Simulation summary

Q: What does hybrid DFT (HSE06) give for an O-vacancy defect with NH added, near the a-Al$_{2}$O$_{3}$/a-SiO$_{2}$ heterointerface (d$_{int}$ = 1.2 Å (in a-Al$_{2}$O$_{3}$, from interface #1)) (remark: one site in one model; the glass itself may hold the carrier; the passivant doesn't stay bonded at the defect; this method missed its lab check)?
A: The defect level (+3/+2) above E$_{V}$ of a-Al$_{2}$O$_{3}$ is 0.17 eV.